Simulation summary

BiO2 (bismuth dioxide) [Pnna] was studied in r2SCAN, where its mean electron effective mass equals 1.10 electron masses.
C12H12Cu2N8 [P21/c] was studied in r2SCAN+rVV10, where its mean electron effective mass equals 32.00 electron masses.
the lanthanum vanadium oxide La3VO6 [Cmc2_1] was studied in r2SCAN+U, where its mean electron effective mass equals 2.40 electron masses.
Within r2SCAN, the actinium magnesium ruthenium oxide Ac2MgRuO6 [Fm-3m] is found to have a mean electron effective mass of 2.60 electron masses.
Sn2SeBrCl [P2/c] was studied in r2SCAN+rVV10, where its mean electron effective mass equals 0.35 electron masses.
Zn8O2(BO3)3(OH)3 [R32] was studied in r2SCAN, where its mean electron effective mass equals 0.44 electron masses.
the strontium zirconium oxide Sr3Zr2O7 [I4/mmm] was studied in r2SCAN, where its mean electron effective mass equals 0.57 electron masses.
Within r2SCAN, PbSb2O6-type strontium metaantimonate [P-31m] is found to have a mean electron effective mass of 0.43 electron masses.